Calculated properties

According to HSE06 on r2SCAN+rVV10 geometries, Zn0.67Mg0.33O, layered hexagonal, buckling suppressed by constraint, Y dopant on 12.5% and compensating V_cation on 6.25% of cation sites (unstressed, disorder represented by a single Zn23Mg16Y6O48 quasirandom cell) (remark: not checked against measurements) has a valence-band-edge shift from the wurtzite phase, referenced to the anions of 0.54 eV and a conduction-band offset relative to the wurtzite phase, aligned at the anions of 0.04 eV.
At the HSE06 on r2SCAN+rVV10 geometries level, rock salt ZnO with Na on 8.33% of the cation sites and Ga on 8.33% of the cation sites (stress-free, one quasi-random Zn40Na4Ga4O48 cell) (remark: not checked against measurements) shows a valence-band-edge shift from the wurtzite phase, referenced to the anions of -0.16 eV and a conduction-band offset relative to the wurtzite phase, aligned at the anions of 0.37 eV.
According to HSE06 on r2SCAN+rVV10 geometries, rock-salt AlN co-doped with 8.33 at.% Li and 8.33 at.% V (cation basis) (unstressed, disorder represented by a single Al40Li4V4N48 quasirandom cell) (remark: not checked against measurements) has a valence-band-edge shift from the wurtzite phase, referenced to the anions of 0.20 eV and a conduction-band offset relative to the wurtzite phase, aligned at the anions of 1.12 eV.
According to HSE06 on r2SCAN+rVV10 geometries, rock salt AlN with Sr on 4.17% of the cation sites and Ti on 4.17% of the cation sites (stress-free, one quasi-random Al44Sr2Ti2N48 cell) (remark: not checked against measurements) has a valence-band-edge shift from the wurtzite phase, referenced to the anions of 0.38 eV and a conduction-band offset relative to the wurtzite phase, aligned at the anions of -0.71 eV.